Calculated properties

Compound; Symmetry; Case; Functional; Result; lab value
Ir1 K1 S2; R-3m, rhombohedral; temperature: 300; Boltzmann equation in PET-MAD, on a structure that the potential relaxed and DFT didn't; "MLIP-BTE fraction of phonon thermal conductivity arising from intermode tunneling at 300 K 0.0 %; four-phonon scattering fraction for heat-carrying phonons at 300 K (BTE, MLIP) 17 %; Λ50 at 300 K (phonon BTE, MLIP) 76.8 nm"; -
diindium triselenide; Cm, monoclinic; -; hybrid DFT (HSE06); calculated direct band gap 1.31 eV; In2Se3 (phase not stated): smallest direct gap 1.42 eV (direct)